DFT results

| Compound | Symmetry | System | Method | Remark | Defect formation energy [eV] |
|---|---|---|---|---|---|
| Ti-Mo compound TiMo7 | R-3m | neutral antisite titanium on the molybdenum sublattice (Ti_Mo) (site 2 of 3), 32-atom cell, Ti-rich growth conditions | DFT-PBEsol | - | -0.4 |
| H3SBr | R3m | neutral hydrogen vacancy (V_H), 35-atom simulation cell, with respect to the elemental phases | r2SCAN+D3(BJ) | - | 1.3 |
| Fe-Pt-Ni compound FePt2Ni | P4mm | neutral platinum vacancy (V_Pt) (next to 4 Ni and 8 Pt), 32-atom simulation cell, with respect to the elemental phases | DFT-r2SCAN | - | 1.5 |
| MgCu2P2O8 | C2 | neutral O vacancy (site 2 of 4), 52-atom cell, from the pure elements | r2SCAN+D3(BJ) | doubtful: it includes the strain energy of another functional's geometry | 4.2 |
| V-Cr-Ir compound VCrIr6 | P-6m2 | neutral iridium vacancy (Vac_Ir) (site 1 of 2), 24-atom simulation cell, with respect to the elemental phases | DFT-PBEsol | - | 3.0 |
| Cd5ZnSe6 (cadmium zinc selenide) | P1 | neutral selenium vacancy (V_Se) (site 4 of 6), 24-atom simulation cell, with respect to the elemental phases | DFT-r2SCAN | - | 3.1 |
| ordered W0.4Mo0.6S0.8Se1.2 | Cm | neutral antisite sulfur on the selenium sublattice (S_Se) (site 6 of 6), 30-atom simulation cell, with respect to the elemental phases | rMS-RPBEl | doubtful: it includes the strain energy of another functional's geometry | -0.3 |
| Y-Hf-Pt compound YHfPt6 | P4/mmm | neutral yttrium vacancy (V_Y), 32-atom simulation cell, with respect to the elemental phases | DFT-PBEsol | - | 5.6 |
| LiTi3O6 | R3 | neutral Ti vacancy (site 2 of 3), 40-atom cell, from the pure elements | MACE-MPA-0 (machine-learned potential) | - | 3.2 |
| Sr2Mg4InGe3 (strontium magnesium indium germanide) | P-4m2 | neutral antisite germanium on the magnesium sublattice (Ge_Mg) (site 2 of 3), 30-atom simulation cell, with respect to the elemental phases | DFT-r2SCAN | - | 1.3 |
| Ga8NP7 | R3 | neutral P vacancy (site 3 of 3), 32-atom cell, from the pure elements | WC | doubtful: it includes the strain energy of another functional's geometry | 1.5 |
| Pt-Ni compound Pt7Ni5 | P2/m | neutral platinum vacancy (V_Pt) (next to 2 Ni and 10 Pt), 24-atom cell, Pt-rich growth conditions | DFT-PBEsol | doubtful: it relaxed to a cell whose proportions differ from the given one's by over 8% | 1.2 |